DFT results

Formula  Space group  System  Method  D(E) averaged from about 0.4 eV below to about 0.4 eV above E<sub>F</sub> [states/eV per atom]
Hf<sub>3</sub>Zr<sub>3</sub>NiSb<sub>2</sub>  P31m, No. 157  -  MS-B86bl  0.721
Ti<sub>4</sub>SnSiN<sub>2</sub>  P-6m2, No. 187  substitutional chlorine on the nitrogen site (Cl<sub>N</sub>), substitution level 1/8  LDA  0.653
RuCoAl<sub>2</sub>  Pmm2, No. 25  -  OFR2  0.600
Au3Cu  Pm-3m  Ge substituting for Au, 1 in 24  PBEsol  0.314